Computed values

Within MS0, a (110) slab of CsCl-type LaAg (10.6 Å thin film) is found to have a D(E) averaged from about 0.2 eV below to about 0.2 eV above E$_F$ of 0.906 states/eV per atom. Within HSEsol, ordered Si$_{0.5}$Sn$_{0.5}$ [I2$_1$3] is found to have a D(E) averaged from about 0.2 eV below to about 0.2 eV above E$_F$ of 0.285 states/eV per atom. A (101) slab of Mg$_2$Pd [I4/mcm] (6.3 Å thin film) was studied in PBEsol (remark: doubtful), where its D(E) averaged from about 0.2 eV below to about 0.2 eV above E$_F$ equals 0.434 states/eV per atom. Co$_2$CuAl$_3$ [P4/mmm] was studied in HSE12s (remark: doubtful: the cells may be in different spin or electronic states, so their differences needn't come from the stated change), where its D(E) averaged from about 0.2 eV below to about 0.2 eV above E$_F$ equals 0.221 states/eV per atom. A (010) slab of Hf$_2$ZrIrAu$_2$Al$_3$ [Amm2] (5.8 Å thin film) was studied in WC, where its D(E) averaged from about 0.2 eV below to about 0.2 eV above E$_F$ equals 0.799 states/eV per atom. A (010) slab of TiNiCu$_2$ [P2$_1$/m] (3.8 Å thin film) was studied in HSE06, where its D(E) averaged from about 0.2 eV below to about 0.2 eV above E$_F$ equals 0.421 states/eV per atom. Within r2SCAN, a (11-20) slab of La$_2$PtPd [R-3m] (4.2 Å thin film) is found to have a D(E) averaged from about 0.2 eV below to about 0.2 eV above E$_F$ of 0.955 states/eV per atom. Within r2SCAN+D3(BJ)-ATM, a (100) slab of Sc$_5$GeS$_5$ [C2/m] (11.0 Å thin film) is found to have a D(E) averaged from about 0.2 eV below to about 0.2 eV above E$_F$ of 0.378 states/eV per atom. Within r2SCAN+rVV10, CoAg2Al2 [I4mm] is found to have a D(E) averaged from about 0.2 eV below to about 0.2 eV above E$_F$ of 0.341 states/eV per atom, a spin polarization near the Fermi level of -17.13 % and a max. atomic spin moment m$_s$ of 1.216 Bohr magnetons. Within vdW-DF2, NbWMo3 [I4mm] is found to have a D(E) averaged from about 0.2 eV below to about 0.2 eV above E$_F$ of 0.518 states/eV per atom. MgNbZn2 [P4/mmm] was studied in LDA, where its D(E) averaged from about 0.2 eV below to about 0.2 eV above E$_F$ equals 0.324 states/eV per atom and its avg. Fermi velocity v$_F$ equals 5.546 10⁵ m/s. Within HSE06, a slab model of the (0001) surface of HfSi$_2$ (thickness ≈ 11 Å) is found to have a D(E) averaged from about 0.2 eV below to about 0.2 eV above E$_F$ of 0.310 states/eV per atom. Within r2SCAN, the (10-10) surface of Sc2FeCo3 [P63/mmc] (12.6 Å film) is found to have a D(E) averaged from about 0.2 eV below to about 0.2 eV above E$_F$ of 0.772 states/eV per atom, a spin polarization near the Fermi level of -38.55 % and a max. atomic spin moment m$_s$ of 2.767 Bohr magnetons. A (100) slab of Y$_2$Ni$_2$Ga [Immm] (4.1 Å thin film) was studied in r2SCAN, where its D(E) averaged from about 0.2 eV below to about 0.2 eV above E$_F$ equals 1.006 states/eV per atom. RuIr$_4$ [R-3m] was studied in r2SCAN+SOC, where its D(E) averaged from about 0.2 eV below to about 0.2 eV above E$_F$ equals 0.876 states/eV per atom. A (110) slab of Pd$_2$Cu [I4/mmm] (9.6 Å thin film) was studied in r2SCAN, where its D(E) averaged from about 0.2 eV below to about 0.2 eV above E$_F$ equals 1.120 states/eV per atom. A (11-20) slab of TiPdGe [P-6m2] (10.6 Å thin film) was studied in rMS-RPBEl, where its D(E) averaged from about 0.2 eV below to about 0.2 eV above E$_F$ equals 0.640 states/eV per atom. Ca$_4$AuZn [P4/mmm] was studied in optB88-vdW, where its D(E) averaged from about 0.2 eV below to about 0.2 eV above E$_F$ equals 0.814 states/eV per atom. A (11-20) slab of Ti$_3$VCN$_3$ [R3m] (4.4 Å thin film) was studied in PBEsol, where its D(E) averaged from about 0.2 eV below to about 0.2 eV above E$_F$ equals 0.534 states/eV per atom. Within PBEsol, a (100) film of Ta5Ga3 (about 10 Å thick) is found to have a D(E) averaged from about 0.2 eV below to about 0.2 eV above E$_F$ of 0.837 states/eV per atom. Within r2SCAN, the (100) surface of Ta6Nb [C2/m] (10.3 Å film) is found to have a D(E) averaged from about 0.2 eV below to about 0.2 eV above E$_F$ of 1.234 states/eV per atom. Within optPBE-vdW, a (110) slab of Ti$_2$MoFe [P4/mmm] (6.4 Å thin film) is found to have a D(E) averaged from about 0.2 eV below to about 0.2 eV above E$_F$ of 1.313 states/eV per atom, a spin polarization near the Fermi level of -8.63 % and a max. atomic spin moment m$_s$ of 1.075 Bohr magnetons. A nanosheet of NbMoSe$_2$Te$_2$ [Cm] (2L) was studied in r2SCAN+rVV10, where its D(E) averaged from about 0.2 eV below to about 0.2 eV above E$_F$ equals 0.627 states/eV per atom. A (10-11) slab of Ta$_2$W$_2$Mo [R-3m] (11.3 Å thin film) was studied in LDA, where its D(E) averaged from about 0.2 eV below to about 0.2 eV above E$_F$ equals 0.849 states/eV per atom.